copper titanate (CuTiO$_3$) in P$\bar{1}$, #2, P atom occupying an O lattice site (site 3 of 3), substitution level 1/18; r2SCAN+D3(BJ); cell spin magnetic moment: 1 Bohr magnetons; maximum local spin moment: 0.387 Bohr magnetons